Simulation summary

adsorbed H2 reacting with adsorbed F to give adsorbed HF plus adsorbed H on the Al/Rh-terminated (110) surface of RhAl precovered with 9.9 F per nm², surface cell area 1.01 nm²; RPBE//rev-vdW-DF2 (remark: the surface itself rearranges; it may split as it lands; the layer rearranges into a lower form than its reference; the layer has a lower arrangement that the search missed; the barrier may be too high, as the path starts above the reactants' lowest state; the search may have missed a lower arrangement of the layer; may include a further rebuilding of the surface; only an estimate, as no saddle converged); E_TS − E_IS, with the reactants adsorbed separately as the initial state 0.91 eV